detailed balance with unit sticking on optB88-vdW//rev-vdW-DF2 predicts that CH2NH on the (321) surface of molybdenum (remark: the same calculation in rev-vdW-DF2 missed its lab check on binding energies) has a log₁₀ of the desorption rate coefficient in s⁻¹ at 200 °C of -9.6, a log₁₀ of the desorption rate coefficient in s⁻¹ at 300 °C of -4.9 and a log₁₀ of the desorption rate coefficient in s⁻¹ at 400 °C of -1.6.
DFT (PBEsol) gives a (110) SrTiO3/CaTiO3 perovskite SL (1 and 1 cation planes in turn, stress-free, space group P42mc, pseudocubic axes a ≤ b) (remark: not checked against measurements; the cell is polar, so this may be a frozen ferroelectric's response; omits the quantum motion that keeps real SrTiO3 non-polar) a polarization P from ionic displacements and formal charges of 27.1 μC/cm².
DFT-LDA gives an antiparallel bilayer of PtSe2 in AbC CbA stacking (under a vertical pressure of 4 GPa, sites lettered from the bottom, anions in capitals) (remark: not checked against measurements) an enthalpy difference ΔH with respect to the AbC AcB stacking order of 410.75 meV per unit cell and a van der Waals gap (distance between facing atomic planes) of 3.255 Å.
r²SCAN-D4//PBE0-D3(BJ) gives the gas-phase reaction LaCp2Et → LaCp2 + Et (remark: not checked against measurements) a BDE at 298 K of 231.3 kJ mol⁻¹.
PBE0-D3(BJ)/SMD//B3LYP-D4 gives the splitting of the germanium model compound Ge(OH)3-GeH3 at the Ge-Ge bond by the OH⁻ anion in water (3 further explicit waters, etchant at 1 mol/L, associative path) (remark: this method missed its lab check; ωB97M-V's barriers for Ge and SiGe are far above those from measured etch rates) an activation free energy at 25 °C (largest rise from the reactants or any earlier minimum) of 74.0 kJ mol⁻¹ and a log10 of the Eyring rate constant per bond (s⁻¹) at 25 °C and 1 M etchant of -0.2.
rev-vdW-DF2//r²SCAN+rVV10 predicts that the reaction InH3* → In vacancy + InH3(g) at a top In atom (originally bonded to 3 O and 3 F) on F-terminated bixbyite In2O3(111) (3.4 F nm⁻²) (1.78 nm² cell) (remark: not checked against measurements; a state may be metastable) has an etch product desorption energy of 2.42 eV.
harmonic transition-state theory on r²SCAN+rVV10//rev-vdW-DF2 predicts that the surface reaction CpH_ads → Cp_ads + H_ads on CoSi2(111) with Si termination (remark: the same calculation in rev-vdW-DF2 missed its lab check on barriers) has a lg(k_fwd/s⁻¹) at 200 °C of 4.0, a lg(k_fwd/s⁻¹) at 300 °C of 5.9, a lg(k_fwd/s⁻¹) at 400 °C of 7.3, a log10 of the reverse rate constant in s⁻¹ at 300 °C, per site at unit coverages of 4.1 and a reactive sticking coefficient at 300 °C (log10) of -1.0.
CCSD(T)//ωB97X-D3(BJ) predicts that the gas-phase reaction SiH(CH3)3 + HCOOH → Si(CH3)3(OCHO) + H2 has a ΔHr(T = 298 K) of -98.2 kJ mol⁻¹.
HISS gives V_O near the Al2SiO5/GaN(0001) interface (5.0 Å into the amorphous Al2SiO5 from interface 1, the Ga face, (0001), of GaN against Al2SiO5, total charge +1, reaction: H in the O vacancy → the vacancy + H on a nearby anion) (remark: one path at one site in one model; not checked against measurements) a barrier for the forward reaction of 2.65 eV.
ωB97M-V//ωB97X-D3(BJ) gives the gas-phase dissociative electron attachment e⁻ + TiCl3(NMe2) → TiCl2(NMe2) + Cl⁻ (remark: not checked against measurements) a thermochemical threshold Eth(0 K) of 0.35 eV.
r²SCAN+rVV10//rev-vdW-DF2 predicts that adsorbed CHC on Ru(0001) with preadsorbed O at 9.8 atoms/nm² (1.02 nm² cell) (remark: the same calculation in rev-vdW-DF2 missed its lab check on clean surfaces) has a ΔEf [CH4(g)/H2(g) reference] of 3.30 eV and a change in E_ads with respect to the pristine surface (positive = less strongly bound) of 1.31 eV.
r²SCAN+rVV10 with PBEsol's Born charges and ε∞ predicts that perovskite SrTiO3 ((001) film at 0% biaxial strain, space group Cc, pseudocubic axes a ≤ b, single domain at 0 K and fixed strain) (remark: this method missed its lab check; functionals disagree on how polar it is; seems to include a switch that may be irreversible; the cell is polar, so this may be a frozen ferroelectric's response; its symmetry isn't settled; r2SCAN+rVV10 missed a lab check of how strain shifts anatase's soft mode; omits the quantum motion that keeps real SrTiO3 non-polar) has an induced out-of-plane polarisation at a field of 1 MV/cm, in the softer sense of 29.98 μC/cm² and an out-of-plane energy storage density at 1 MV/cm (softer polarity) of 4.91 J/cm³.